formula  symmetry  system  functional  remark  isotropic ¹³C hyperfine coupling a [MHz]  axial ¹³C hyperfine coupling b (A∥ = a + 2b) [MHz]
diamond (carbon)  -  Cd on a lattice site (Cd_C), charge -1, spin 1/2, about C3v symmetry, nucleus: C with 4 C at 1.52 to 1.55 Å, 5.38 Å from the atom with the most spin, mean of 3 alike  r2SCAN on HSE06 geometries  in a test radical the isotropic part was over 25% off the all-electron value  10.4  1.36
4H-SiC  P63mc  Si on C's site next to Si on C's site, 4H polytype, charge +1, spin 1/2, on the hexagonal site of C and the hexagonal site of C, about Cs symmetry, nucleus: C with 4 Si at 1.81 to 1.92 Å, 3.21 Å from the atom with the most spin  r2SCAN on HSE06 geometries  in a test radical the isotropic part was over 25% off the all-electron value  3.71  2.80